Formula, Case, Functional, Remark, Shortest H···H distance between the molecule and an inhibitor [angstrom], Vertical distance of the precursor's Ru above the undisturbed layer's highest heavy atom [angstrom], net Bader charge on the adsorbed molecule [e]
bare TiN(100) surface, "(2,4-dimethylpentadienyl)(ethylcyclopentadienyl)ruthenium adsorbed on a full inhibitor layer of ethanol (bound by EtOH → C2H5O* + ½ H2; 6.7 per nm²), 1.78 nm² surface unit cell", r2SCAN+rVV10, -, 2.22, 4.1, 0.00
amorphous Al2O3 with 7.2 OH per nm², "bis(ethylcyclopentadienyl)ruthenium adsorbed on a full inhibitor layer of acetylacetone (enol) (bound by Hacac + OH* → C5H7O2* + H2O; 3.6 per nm²), less one molecule per cell,, 1.11 nm² cell", r2SCAN+rVV10, one patch of a glass that a learned potential made; the slab has a lower form, 2.06, 1.4, 0.00